Calculated properties

We ran r2SCAN+D3(BJ) on monoclinic ordered TaSe0.75S1.25 (space group Cm) (remark: doubtful: it includes the strain energy of another functional's geometry) and found that its mixing enthalpy with respect to R-3m TaS2 and R-3m TaSe2 is 1.055 meV per atom.